Computed values

Compound & Functional & Remark & Result \\
\hline
cubic Si(111) covered by monoclinic Lu2Si2O7(110) & r2SCAN+rVV10 with HSE06 band edges & - & valence band lineup (Lu2Si2O7 measured from Si) -4.53 eV; conduction band lineup (Lu2Si2O7 measured from Si) 1.08 eV \\
monoclinic GdTaO4(11-1) covered by monoclinic HfO2(11-1) & r2SCAN+rVV10 with HSE06 band edges & 4f levels left out & valence band lineup (HfO2 measured from GdTaO4) 0.568 eV; conduction band lineup (HfO2 measured from GdTaO4) 0.630 eV \\
monoclinic TaON(100) covered by tetragonal NiSi3P4(100) & r2SCAN+rVV10 with HSE06 band edges & - & valence band lineup (NiSi3P4 measured from TaON) 1.73 eV; conduction band lineup (NiSi3P4 measured from TaON) -0.436 eV \\
monoclinic Ga2O3(100) covered by orthorhombic KAuO2(010) & r2SCAN+rVV10 with HSE06 band edges & - & valence band lineup (KAuO2 measured from Ga2O3) 3.19 eV; conduction band lineup (KAuO2 measured from Ga2O3) 1.92 eV \\
monoclinic Bi2In4S9(001) covered by orthorhombic GeSe(100), coincidence cell 2 & r2SCAN+rVV10 with HSE06 band edges & - & valence band lineup (GeSe measured from Bi2In4S9) 1.39 eV; conduction band lineup (GeSe measured from Bi2In4S9) 0.416 eV \\
R-3c AlF3(10-14) on Fm-3m GeTe(110) & r2SCAN+rVV10 with HSE06 band edges & - & valence band lineup (AlF3 measured from GeTe) -7.96 eV; conduction band lineup (AlF3 measured from GeTe) 2.50 eV \\
cubic Ge(111) covered by cubic Rb2O(111) & r2SCAN+rVV10 with HSE06 band edges & - & valence band lineup (Rb2O measured from Ge) -0.753 eV; conduction band lineup (Rb2O measured from Ge) 1.32 eV \\
hexagonal WSe2(0001) covered by hexagonal CdSe(0001)A & r2SCAN+rVV10 with HSE06 band edges & - & valence band lineup (CdSe measured from WSe2) -0.319 eV; conduction band lineup (CdSe measured from WSe2) -0.278 eV \\
Fmmm Cs2P3(100) on F-43m InP(110) & r2SCAN+rVV10 with HSE06 band edges & - & valence band lineup (Cs2P3 measured from InP) 1.18 eV; conduction band lineup (Cs2P3 measured from InP) 1.19 eV \\
cubic NdPdBi(100) covered by rhombohedral KNdTe2(10-14) & r2SCAN+rVV10 with HSE06 band edges & 4f levels left out & valence band lineup (KNdTe2 measured from NdPdBi) -1.65 eV; conduction band lineup (KNdTe2 measured from NdPdBi) -0.276 eV \\
tetragonal HfO2(100) covered by cubic Lu2O3(110) & r2SCAN+rVV10 with HSE06 band edges & - & valence band lineup (Lu2O3 measured from HfO2) 0.0830 eV; conduction band lineup (Lu2O3 measured from HfO2) -0.505 eV \\
tetragonal MgF2(110) covered by cubic CdSe(110) & r2SCAN+rVV10 with HSE06 band edges & - & valence band lineup (CdSe measured from MgF2) 5.22 eV; conduction band lineup (CdSe measured from MgF2) -3.02 eV \\
orthorhombic Sr3SiO(100) covered by cubic AlAs(110) & r2SCAN+rVV10 with HSE06 band edges & - & valence band lineup (AlAs measured from Sr3SiO) -1.56 eV; conduction band lineup (AlAs measured from Sr3SiO) -0.259 eV \\
cubic BaSnO3(110) covered by cubic SrS(100), coincidence cell 4 & r2SCAN+rVV10 with HSE06 band edges & - & valence band lineup (SrS measured from BaSnO3) 2.15 eV; conduction band lineup (SrS measured from BaSnO3) 2.98 eV \\
Fm-3m PbS(100) on Fm-3m SrTe(100) & r2SCAN+rVV10 with HSE06 band edges & - & valence band lineup (PbS measured from SrTe) 0.426 eV; conduction band lineup (PbS measured from SrTe) -1.33 eV \\
trigonal BaMg2As2(0001) covered by rhombohedral CaPtF6(01-12) & r2SCAN+rVV10 with HSE06 band edges & - & valence band lineup (CaPtF6 measured from BaMg2As2) -3.56 eV; conduction band lineup (CaPtF6 measured from BaMg2As2) -0.491 eV \\